Formula; Symmetry; System; Method; Remark; Result
Hf2Ni3; Cmce; -; PET-OMat-S (machine-learned potential); -; "polycrystalline shear modulus in the Voigt-Reuss-Hill approximation 45.36 GPa; isotropic Young's modulus in the Voigt–Reuss–Hill (VRH) scheme 124.4 GPa; ω_max(Γ) of the simulation cell 356.2 cm-1; Hill-averaged Poisson ratio 0.372; v_L (polycrystal) 4.343 km/s; polycrystalline shear wave velocity 1.962 km/s"
MnHf5Sb2; C2/c; neutral hafnium vacancy (15-fold site), pure-element reservoirs, 32-atom supercell; DFT (PBEsol); -; defect formation enthalpy ΔH_f 2.71 eV
BaNi2Si; P63/mmc; neutral Ni vacancy, 32-atom cell, from the pure elements; TM; doubtful: it includes the strain energy of another functional's geometry; defect formation enthalpy ΔH_f 1.19 eV
Ti3HfN; Amm2; -; PET-OMAD-S (machine-learned potential); doubtful: the cell and its end members may not have kept one structure; mixing energy relative to Ti4N and Hf4N in the Cmmm structure 28.33 meV atom⁻¹
Al3V5; I4/mmm; (100) face, thickness t = 3.7 Å; HISS; -; computed VBM–CBM gap 0.00 eV
AlNiCoNb; F-43m; (110) face, thickness t = 10.4 Å; DFT (PBEsol); -; vacuum work function 4.40 eV
SnSi4CGe4; I-4m2; neutral silicon antisite on the carbon site, 50-atom simulation cell; BLYP; -; DOS within ~0.4 eV of E_F 0.149 states/eV per atom
Ni3Co3V; P63/m; -; r2SCAN meta-GGA; doubtful; magnetic moment 0.78 Bohr magnetons per atom
Ni5Pt2Fe2; C2/m; -; HSE06 hybrid DFT; -; magnetic moment 1.26 Bohr magnetons per atom
Sc5SbSe4; C2/m; Cl substituting for Se (site 1 of 2), 1 in 12; r2SCAN meta-GGA; -; "cell length a 6.815 Å; length of lattice vector b 19.69 Å; unit-cell parameter c 3.920 Å; average of the 6 shortest interatomic distances from the doping site 2.991 Å; ΔV/V (per-atom volumes) 0.460 %"
AgNaC2; P4/mmm; (110) face, thickness t = 15.8 Å; PBEsol+D3(BJ); -; VBM depth below vacuum 5.35 eV
W3MoS3Te5; P1; Cl substituting for S (site 3 of 3), 1 in 6; GAM; doubtful: it includes the strain energy of another functional's geometry; substitution energy 1.02 eV
Sn2Pb5S5Se2; Cm; -; HSE06 hybrid DFT; -; "cell length a 7.325 Å; length of lattice vector b 4.229 Å; unit-cell parameter c 24.31 Å"
CrLiCs2Br6; P-3m1; (11-20) face, thickness t = 11.2 Å; r2SCAN meta-GGA; -; highest spin magnetic moment among all atomic sites 3.038 μB
SnHgCa; P63mc; (10-10) face, thickness t = 4.2 Å; DFT-LDA; -; DOS within ~0.2 eV of E_F 0.483 states/eV per atom
Al3U; Pm-3m; tin substitutional on aluminum, on 1 of 24 sublattice sites; DFT (PBEsol); not the ground state; "cell length a 4.232 Å; average of the 12 shortest interatomic distances from the doping site 3.043 Å; ΔV/V (per-atom volumes) 1.091 %"
MgCdZn2Te4; Amm2; Hg substituting for Zn, 1 in 8; HSE06 hybrid DFT; doubtful: it includes the strain energy of another functional's geometry; substitution energy 0.66 eV
Cd2Cu4Ge2SeSTe6; Cm; -; r2SCAN meta-GGA; -; formation energy per atom -0.28 eV per atom
In2Mg; Cm; -; r2SCAN meta-GGA; -; minimum nearest-neighbour distance 3.083 Å
Cd2Mg2S3Se; Cmmm; neutral interstitial hydrogen atom, 32-atom simulation cell; HSE06 hybrid DFT; -; "computed largest energy gap near the Fermi level 0.841 eV; computed HOMO-LUMO gap 0.000 eV"
Pt8Te; I4/mmm; -; PET-OMat-S (machine-learned potential); -; formation energy per atom 0.01 eV per atom
Ti4HfSe8Te2; P-3m1; zirconium substitutional on titanium (site 1 of 2), on 1 of 12 sublattice sites; r2SCAN+rVV10; -; DOS within ~0.4 eV of E_F 0.358 states/eV per atom
Cu2Pt; P-3m1; (10-10) face, thickness t = 9.2 Å; HSE06 hybrid DFT; doubtful: it includes the strain energy of another functional's geometry; γ_surf 1.79 J m⁻²
MoNb4; I4/m; (110) face, thickness t = 5.1 Å; DFT (PBEsol); -; vacuum work function 3.99 eV